Cs2LiBiI6 [P4/mmm] | DFT-PBEsol | ΔHf -1.18 eV atom⁻¹
AlB2-type YB2 [P6/mmm] | DFT (LDA) | ΔHf -0.64 eV atom⁻¹
Zr2HfSiO8 [Cmmm] | SevenNet-l3i5 (machine-learned potential) | ΔHf -3.08 eV atom⁻¹
HfZrTaNbS8 [P2/m] | DFT-PBEsol (remark: doubtful: it includes the strain energy of another functional's geometry) | ΔHf -1.32 eV atom⁻¹
ScAl3O6 [R3] | LAK (remark: doubtful: it includes the strain energy of another functional's geometry) | ΔHf -3.42 eV atom⁻¹
NbVW2 [Cm] | SevenNet-l3i5 (machine-learned potential) | ΔHf -0.05 eV atom⁻¹
GaAlN2 [P3m1], P3m1 configuration, 17% heteroatomic pairs | SevenNet-0 (machine-learned potential) | ΔHf -0.99 eV atom⁻¹
ZrSSe [P3m1] | DFT (LDA) | ΔHf -1.54 eV atom⁻¹
Fe3CoPtNi [P3m1] | MACE-MPA-0 (machine-learned potential) | ΔHf -0.06 eV atom⁻¹
Ga8P3NAs4 [R3m] | revPBE | ΔHf -0.29 eV atom⁻¹
ZrVAl [Amm2] | DFT-PBE | ΔHf -0.28 eV atom⁻¹
Ba2HfTiO6 [Fm-3m] | DFT-PBEsol | ΔHf -3.35 eV atom⁻¹
NiCo2Si6 [P-3m1] | LAK (remark: doubtful: it includes the strain energy of another functional's geometry) | ΔHf -0.21 eV atom⁻¹
WVP2Cl2 [P-6m2] | rev-vdW-DF2 | ΔHf -0.10 eV atom⁻¹
HgZn2O3 [P3m1] | DFT-PBE | ΔHf -0.97 eV atom⁻¹
Tl3Cu5O4 [C2] | MACE-MPA-0 (machine-learned potential) | ΔHf -0.55 eV atom⁻¹
K2CuClBr2 [P3m1] | PET-OMat-S (machine-learned potential) | ΔHf -1.30 eV atom⁻¹
Pb3SeTe2 [P-6m2] | DFT-PBEsol | ΔHf -0.37 eV atom⁻¹
ZrTa2Ge3 [P-3m1] | DFT-PBEsol | ΔHf -0.24 eV atom⁻¹
KLiNb2O6 [R3m] | LAK (remark: doubtful: it includes the strain energy of another functional's geometry) | ΔHf -2.37 eV atom⁻¹
MnNi2Sb [P42/mmc] | DFT (LDA) (remark: not the ground state) | ΔHf 0.14 eV atom⁻¹
Cu3Se2 [P4mm] | WC | ΔHf -0.04 eV atom⁻¹ [lab value: Cu3Se2 (P-421m): formation enthalpy -96.8 kJ/mol (298.15 K, mean of direct synthesis calorimetry and electrochemical cell results)]
BaCa2F6 [P-3m1], P3m1 configuration, 33% heteroatomic pairs | PET-MAD-S 1.6+D3(BJ) (machine-learned potential) | ΔHf -4.24 eV atom⁻¹
MoGa [P213] | WC (remark: doubtful: it includes the strain energy of another functional's geometry) | ΔHf 0.07 eV atom⁻¹